SCAN0 gives NaScBi₂O₆ (No. 146) a theoretical lowest direct band-gap energy E_dir of 2.673 eV.